First-principles data

Q: What does r2SCAN give for Y₆UO₁₂ (R3̄)?
A: The distance between the nearest uranium and oxygen atoms is 2.08 angstrom and the distance between the nearest yttrium and oxygen atoms is 2.21 angstrom.

Task: estimate the r2SCAN+rVV10 result for Cs2TiP2 (Ibam).
Answer: distance between the nearest titanium and phosphorus atoms 2.39 angstrom and distance between the nearest cesium and phosphorus atoms 3.60 angstrom

Q: What does r2SCAN give for Zr₆CoAl₂ (P6̄2m)?
A: The distance between the nearest zirconium and cobalt atoms is 2.58 angstrom and the distance between the nearest zirconium and aluminum atoms is 2.94 angstrom.

Q: What does r2SCAN+U+rVV10 give for TlNiAsBr₆ (P312)?
A: The distance between the nearest nickel and bromine atoms is 2.56 angstrom, the distance between the nearest arsenic and bromine atoms is 2.65 angstrom and the distance between the nearest thallium and bromine atoms is 3.23 angstrom.